Simulation summary

At the r2SCAN on HSE06 geometries level, the Cl–Si complex (Cl(O)–Si(Zr)) in monoclinic ZrO2 (No. 14) (charge 0, spin 1/2, on the O site with 3 Zr at a mean 2.09 Å, about C1 symmetry, nucleus: Zr with 7 O at 2.07 to 2.27 Å, 3.18 Å from the atom with the most spin) (remark: hardly checked against measurements for such a metal; this charge is never the stable one; much of the isotropic part may be the PAW potential's error; the isotropic part is numerically unsure by about 3 MHz; the orbital term is left out, and may be large; the isotropic part lacks core polarization; in a test radical the isotropic part was over 25% off the all-electron value) shows a ⁹¹Zr Fermi contact term A_iso of 29.0 MHz.
According to PBEsol on HSE06 geometries, the Ga–Ga complex (Ga(Hf)–Ga(Hf)) in ordered Hf0.5Zr0.5O2 (No. 7) (polar orthorhombic phase, Hf and Zr in alternate (001) planes, charge -1, spin 1/2, about C1 symmetry, nucleus: Zr with 7 O at 2.03 to 2.29 Å, 2.19 Å from the atom with the most spin) (remark: this charge is never the stable one; the isotropic part is numerically unsure by about 3 MHz; the isotropic part lacks core polarization) has a ⁹¹Zr Fermi contact term A_iso of 4.29 MHz.